Computed values

Ge3TeSe2 [P21/m]; r²SCAN+rVV10; electron effective mass along [010]: 0.17 m_e; m_e* (2° from [100]): 0.23 m_e; electron m* at 2° relative to the a–b plane normal: 0.40 m_e
scandium sulfate [R-3c]; r²SCAN shifted to the HSE06 gap; ordinary refractive index at 589 nm: 1.61; real part of the refractive index for E ∥ c at 589 nm: 1.60
C8H7ClO2 [P21/c]; r²SCAN+rVV10; V/N: 10.3 Å3/atom
Rb3ErBi2S6 [C2/m]; r²SCAN+rVV10; V/N: 27.7 Å3/atom
palladium(II) oxychloride [I41/amd]; HSE; theoretical minimum direct band gap: 2.73 eV; theoretical E_g^SOC: 2.49 eV
Sr2MgGeN [P4/mmm]; r²SCAN; E_f: -0.64 eV atom⁻¹
C4H8Cl2CoO2 [C2/c]; r²SCAN+rVV10; T_C: 1.5 K; MFA critical temperature T_c: 3.2 K; paramagnetic Curie–Weiss temperature: 3.2 K; energy span of the magnon dispersion: 0.98 meV; spin-wave stiffness: 1.4 meV Å²; exchange stiffness constant: 0.01 pJ/m
Li2MnZrS4 [P2/m]; r²SCAN; spacing between the uppermost valence band and the next one of like spin: 0.53 eV
La3Ni2Si2 [Immm]; r²SCAN; Si 3p orbital occupancy per atom: 3.1; centre of gravity of the occupied Si 3p states with respect to the Fermi energy: -2.16 eV
K3PuZr2Te6 [C2/m]; HSE; theoretical bandgap: 0.00 eV
Ca12Bi4PN3 [Im-3m]; r²SCAN+rVV10; Bi 6s orbital occupancy per atom: 1.8; occupied Bi 6s band center relative to the valence band maximum: -10.50 eV; Bi 6p orbital occupancy per atom: 4.9; occupied Bi 6p band center relative to the valence band maximum: -2.01 eV; P 3p orbital occupancy per atom: 5.0; occupied P 3p band center relative to the valence band maximum: -1.69 eV
Mn2Pt2O7 [Fd-3m]; r²SCAN+U; principal EFG component V_zz at the Mn site: 1.75 ×10²¹ V/m²; Mn-site field-gradient asymmetry parameter: 0.00; size of the Mn NMR quadrupolar coupling C_Q: 13.9 MHz; highest nuclear quadrupole resonance frequency of manganese: 4.18 MHz
NaTcF6 [R-3]; r²SCAN with spin–orbit coupling; MCA constant: -8.11 MJ/m³; magnetocrystalline energy: -6.0 meV per magnetic atom; spin magnetization: 0.20 T
Mg4GeSe6 [Cc]; r²SCAN+rVV10; electron DOS effective mass: 0.27 m_e; effective density of states in the conduction band at 300 K: 3.4e+18 per cm³; energy distance from the lowest conduction band to the next: 0.91 eV; effective mass of holes: 0.89 m_e; hole DOS effective mass: 1.1 m_e; N_V (300 K): 3.1e+19 per cm³
La2Ag3ZnGa4 [P-4m2]; r²SCAN; principal EFG component V_zz at the La site: 5.82 ×10²¹ V/m²; La-site field-gradient asymmetry parameter: 0.25; size of the La NMR quadrupolar coupling C_Q: 29.0 MHz; highest nuclear quadrupole resonance frequency of lanthanum: 6.17 MHz; principal EFG component V_zz at the Zn site: -2.36 ×10²¹ V/m²; Zn-site field-gradient asymmetry parameter: 0.00
MnPF [P-1]; r²SCAN; spacing between the uppermost valence band and the next one of like spin: 1.07 eV
TaGaAl [Cmcm]; r²SCAN; real relative permittivity (n² − k²) at 633 nm: 6.2; imaginary part of the dielectric function at 633 nm: 16
Er5O4(SeO3)2Cl3 [C2/m]; r²SCAN; V/N: 15.6 Å3/atom
AuSbO4 [Cmmm]; r²SCAN+rVV10; principal EFG component V_zz at the Sb site: -17.9 ×10²¹ V/m²; Sb-site field-gradient asymmetry parameter: 0.98; size of the Sb NMR quadrupolar coupling C_Q: 235 MHz; highest nuclear quadrupole resonance frequency of antimony: 62.3 MHz
CaNb6Sn6 [P6/mmm]; r²SCAN; E_f: -0.28 eV atom⁻¹
Li3LuBr6 [C2]; r²SCAN+rVV10 shifted to the HSE06 gap; n(589 nm, E ⊥ ab): 1.88; index of refraction for a-polarized light (589 nm): 1.89; n_b(589 nm): 1.89
Sr3Cu2Fe2O5S2 [I4/mmm]; r²SCAN; electron effective mass m*: 21.00 m_e
GdCu2Ge2 [I4/mmm]; r²SCAN; V/N: 16.9 Å3/atom
Ag6AuZn2 [C2/m]; r²SCAN; E_f: -0.06 eV atom⁻¹
Cu4SnGe [Cmcm]; r²SCAN; theoretical bandgap: 0.00 eV
BaAg3Al5 [Cmcm]; r²SCAN; imaginary part of the dielectric constant due to interband transitions at 3 eV: 13; imaginary part of the dielectric constant due to interband transitions at 5 eV: 3.7
GaMo4S8 [R3m]; r²SCAN; electron effective mass m*: 9.80 m_e
RhPt2Cu [P4/mmm]; r²SCAN; unscreened Drude plasma energy: 6.42 eV; smallest principal Drude plasma energy ħω_p: 6.24 eV; lowest plasmon energy ħω_pl: 22.18 eV; −ε′/ε″ (633 nm): 0.88; solar absorptivity of the opaque material: 22 %; daylight transmittance of a 10 nm film: 17 %
SrMg4Sn2 [P42/mnm]; r²SCAN; DOS at the Fermi level (SOC included): 0.38 per eV per atom
Zr3Fe8Cu [R3m]; r²SCAN; mean Bader atomic volume of zirconium: 14.1 Å^3; mean Bader atomic volume of iron: 14.2 Å^3; mean Bader atomic volume of copper: 14.9 Å^3
Mn3PdPt12 [P4/mmm]; r²SCAN; E_f: -0.40 eV atom⁻¹
K2CuCoF6 [P4/mmm]; r²SCAN+U; size of the Cu NMR quadrupolar coupling C_Q: 57.2 MHz; highest nuclear quadrupole resonance frequency of copper: 28.6 MHz; principal EFG component V_zz at the Co site: 9.42 ×10²¹ V/m²; Co-site field-gradient asymmetry parameter: 0.04; size of the Co NMR quadrupolar coupling C_Q: 95.7 MHz; highest nuclear quadrupole resonance frequency of cobalt: 20.5 MHz